B20 OsSi by HSEsol → threshold energy for strong absorption (10 per micrometer) 1.575 eV, reflectance (589 nm) 42.36 %, refractive index at 589 nm 4.510, extinction coefficient k at 589 nm 0.969, refractive index at 193 nm 3.400, extinction coefficient k at 193 nm 1.620
rhombohedral Ca2MgV2O8 (space group R-3m) by HLE17 → threshold energy for strong absorption (10 per micrometer) 3.729 eV, reflectance (589 nm) 13.85 %, refractive index at 589 nm 2.185, extinction coefficient k at 589 nm 0.000, refractive index at 193 nm 1.923, extinction coefficient k at 193 nm 1.066
orthorhombic PbCaZnS3 (space group Cmcm) by r2SCAN → threshold energy for strong absorption (10 per micrometer) 3.181 eV, reflectance (589 nm) 23.10 %, refractive index at 589 nm 2.851, extinction coefficient k at 589 nm 0.000, refractive index at 193 nm 1.341, extinction coefficient k at 193 nm 1.921
orthorhombic Cu4InGaAl2S8 (space group Amm2) by HSE06 → threshold energy for strong absorption (10 per micrometer) 3.675 eV, reflectance (589 nm) 19.05 %, refractive index at 589 nm 2.548, extinction coefficient k at 589 nm 0.028, refractive index at 193 nm 2.695, extinction coefficient k at 193 nm 1.653
tetragonal GaAl5As6 (space group P-4m2), neutral gallium on the aluminum site (site 2 of 3), 48-atom simulation cell by r2SCAN → threshold energy for strong absorption (10 per micrometer) 2.965 eV, reflectance (589 nm) 29.32 %, refractive index at 589 nm 3.362, extinction coefficient k at 589 nm 0.023, refractive index at 193 nm 1.315, extinction coefficient k at 193 nm 2.746
monoclinic Ga2S3 by HSE06 → threshold energy for strong absorption (10 per micrometer) 4.396 eV, reflectance (589 nm) 16.60 %, refractive index at 589 nm 2.375, extinction coefficient k at 589 nm 0.000, refractive index at 193 nm 2.717, extinction coefficient k at 193 nm 1.492
delafossite CuGaO2 (space group R-3m) by PBEsol → threshold energy for strong absorption (10 per micrometer) 2.566 eV, reflectance (589 nm) 22.60 %, refractive index at 589 nm 2.812, extinction coefficient k at 589 nm 0.014, refractive index at 193 nm 1.685, extinction coefficient k at 193 nm 1.071
orthorhombic FeOs3In12 (space group Amm2) by rSCAN → threshold energy for strong absorption (10 per micrometer) 1.018 eV, reflectance (589 nm) 46.81 %, refractive index at 589 nm 4.770, extinction coefficient k at 589 nm 1.605, refractive index at 193 nm 0.933, extinction coefficient k at 193 nm 2.507